Crystal  Case  Theory  Result
isolated neutral Co–Br diatomic system  lowest electronic state found  scalar-relativistic r2SCAN  energy of the next electron configuration found above the lowest at 1.3 Å separation 0.66 eV; energy of the next electron configuration found above the lowest at 1.4 Å separation 0.29 eV; energy of the next electron configuration found above the lowest at 1.5 Å separation 0.03 eV; energy of the next electron configuration found above the lowest at 1.6 Å separation 0.15 eV; energy of the next electron configuration found above the lowest at 1.8 Å separation 0.21 eV; energy of the next electron configuration found above the lowest at 2 Å separation 0.24 eV
an isolated pair of neutral Li and Ta atoms  lowest electronic state found  scalar-relativistic r2SCAN  energy of the next electron configuration found above the lowest at 0.125 Å separation 0.01 eV; energy of the next electron configuration found above the lowest at 0.15 Å separation 0.03 eV; energy of the next electron configuration found above the lowest at 0.2 Å separation 0.04 eV; energy of the next electron configuration found above the lowest at 0.25 Å separation 0.05 eV; energy of the next electron configuration found above the lowest at 0.3 Å separation 0.12 eV; energy of the next electron configuration found above the lowest at 0.35 Å separation 0.07 eV
isolated neutral Xe–Tl diatomic system  lowest electronic state found  scalar-relativistic r2SCAN  energy of the next electron configuration found above the lowest at 1 Å separation 0.28 eV; energy of the next electron configuration found above the lowest at 1.1 Å separation 0.75 eV; energy of the next electron configuration found above the lowest at 3 Å separation 0.95 eV; energy of the next electron configuration found above the lowest at 3.25 Å separation 0.64 eV; energy of the next electron configuration found above the lowest at 3.5 Å separation 0.42 eV
isolated neutral Rb–I diatomic system  lowest electronic state found  scalar-relativistic r2SCAN  energy of the next electron configuration found above the lowest at 0.4 Å separation 0.67 eV; energy of the next electron configuration found above the lowest at 0.5 Å separation 0.21 eV; energy of the next electron configuration found above the lowest at 0.6 Å separation 0.49 eV; energy of the next electron configuration found above the lowest at 0.7 Å separation 0.79 eV; energy of the next electron configuration found above the lowest at 0.8 Å separation 0.74 eV; energy of the next electron configuration found above the lowest at 0.9 Å separation 0.70 eV
an isolated pair of neutral Mg and Cs atoms  lowest electronic state found  scalar-relativistic r2SCAN  energy of the next electron configuration found above the lowest at 3.25 Å separation 0.09 eV; energy of the next electron configuration found above the lowest at 3.5 Å separation 0.27 eV; energy of the next electron configuration found above the lowest at 3.75 Å separation 0.42 eV
isolated neutral Mo–Pb diatomic system  lowest electronic state found  scalar-relativistic r2SCAN  energy of the next electron configuration found above the lowest at 2.2 Å separation 0.55 eV; energy of the next electron configuration found above the lowest at 2.4 Å separation 0.09 eV; energy of the next electron configuration found above the lowest at 2.6 Å separation 0.19 eV
isolated neutral Ca–Pt diatomic system  lowest electronic state found  scalar-relativistic r2SCAN  energy of the next electron configuration found above the lowest at 0.3 Å separation 0.35 eV; energy of the next electron configuration found above the lowest at 0.35 Å separation 0.54 eV; energy of the next electron configuration found above the lowest at 0.4 Å separation 0.84 eV; energy of the next electron configuration found above the lowest at 0.45 Å separation 0.87 eV; energy of the next electron configuration found above the lowest at 0.5 Å separation 0.02 eV; energy of the next electron configuration found above the lowest at 0.6 Å separation 0.56 eV
isolated neutral Y–Tl diatomic system  lowest electronic state found  scalar-relativistic r2SCAN  energy of the next electron configuration found above the lowest at 0.9 Å separation 0.40 eV; energy of the next electron configuration found above the lowest at 1 Å separation 0.23 eV; energy of the next electron configuration found above the lowest at 1.2 Å separation 0.07 eV; energy of the next electron configuration found above the lowest at 1.3 Å separation 0.11 eV; energy of the next electron configuration found above the lowest at 1.4 Å separation 0.07 eV; energy of the next electron configuration found above the lowest at 1.5 Å separation 0.04 eV
isolated neutral Ag–Pb diatomic system  lowest electronic state found  scalar-relativistic r2SCAN  energy of the next electron configuration found above the lowest at 1.5 Å separation 0.62 eV; energy of the next electron configuration found above the lowest at 1.6 Å separation 0.21 eV; energy of the next electron configuration found above the lowest at 1.8 Å separation 0.31 eV; energy of the next electron configuration found above the lowest at 2 Å separation 0.59 eV; energy of the next electron configuration found above the lowest at 2.2 Å separation 0.74 eV; energy of the next electron configuration found above the lowest at 2.4 Å separation 0.82 eV
isolated neutral Kr–Hf diatomic system  lowest electronic state found  scalar-relativistic r2SCAN  energy of the next electron configuration found above the lowest at 1.1 Å separation 0.38 eV; energy of the next electron configuration found above the lowest at 1.2 Å separation 0.51 eV; energy of the next electron configuration found above the lowest at 1.3 Å separation 0.67 eV; energy of the next electron configuration found above the lowest at 1.4 Å separation 0.65 eV; energy of the next electron configuration found above the lowest at 1.5 Å separation 0.45 eV; energy of the next electron configuration found above the lowest at 1.6 Å separation 0.22 eV
an isolated pair of neutral Ag and Re atoms  lowest electronic state found  scalar-relativistic r2SCAN  energy of the next electron configuration found above the lowest at 0.45 Å separation 0.28 eV; energy of the next electron configuration found above the lowest at 0.5 Å separation 0.22 eV; energy of the next electron configuration found above the lowest at 0.6 Å separation 0.70 eV; energy of the next electron configuration found above the lowest at 0.7 Å separation 0.28 eV; energy of the next electron configuration found above the lowest at 0.8 Å separation 0.59 eV; energy of the next electron configuration found above the lowest at 0.9 Å separation 0.57 eV
isolated neutral Sc–Ni diatomic system  lowest electronic state found  scalar-relativistic r2SCAN  energy of the next electron configuration found above the lowest at 0.4 Å separation 0.65 eV; energy of the next electron configuration found above the lowest at 0.45 Å separation 0.34 eV; energy of the next electron configuration found above the lowest at 0.5 Å separation 0.94 eV; energy of the next electron configuration found above the lowest at 0.7 Å separation 0.85 eV; energy of the next electron configuration found above the lowest at 0.8 Å separation 0.75 eV; energy of the next electron configuration found above the lowest at 0.9 Å separation 0.66 eV
an isolated pair of neutral Cr and Hf atoms  lowest electronic state found  scalar-relativistic r2SCAN  energy of the next electron configuration found above the lowest at 0.3 Å separation 0.48 eV; energy of the next electron configuration found above the lowest at 0.35 Å separation 0.16 eV; energy of the next electron configuration found above the lowest at 0.4 Å separation 0.54 eV; energy of the next electron configuration found above the lowest at 1.3 Å separation 0.80 eV; energy of the next electron configuration found above the lowest at 1.4 Å separation 0.03 eV; energy of the next electron configuration found above the lowest at 1.5 Å separation 0.43 eV
isolated neutral Mg–Y diatomic system  lowest electronic state found  scalar-relativistic r2SCAN  energy of the next electron configuration found above the lowest at 1.5 Å separation 0.16 eV; energy of the next electron configuration found above the lowest at 1.6 Å separation 0.03 eV; energy of the next electron configuration found above the lowest at 1.8 Å separation 0.03 eV; energy of the next electron configuration found above the lowest at 2 Å separation 0.35 eV; energy of the next electron configuration found above the lowest at 2.2 Å separation 0.63 eV; energy of the next electron configuration found above the lowest at 2.4 Å separation 0.54 eV
isolated neutral Ga–Nb diatomic system  lowest electronic state found  scalar-relativistic r2SCAN  energy of the next electron configuration found above the lowest at 0.3 Å separation 0.58 eV; energy of the next electron configuration found above the lowest at 0.35 Å separation 0.58 eV; energy of the next electron configuration found above the lowest at 0.6 Å separation 0.23 eV; energy of the next electron configuration found above the lowest at 0.7 Å separation 0.02 eV; energy of the next electron configuration found above the lowest at 0.8 Å separation 0.01 eV; energy of the next electron configuration found above the lowest at 0.9 Å separation 0.29 eV
isolated neutral Ni–As diatomic system  lowest electronic state found  scalar-relativistic r2SCAN  energy of the next electron configuration found above the lowest at 0.3 Å separation 0.75 eV; energy of the next electron configuration found above the lowest at 0.35 Å separation 0.89 eV; energy of the next electron configuration found above the lowest at 0.4 Å separation 0.14 eV; energy of the next electron configuration found above the lowest at 0.45 Å separation 0.04 eV; energy of the next electron configuration found above the lowest at 0.9 Å separation 0.78 eV; energy of the next electron configuration found above the lowest at 1 Å separation 0.43 eV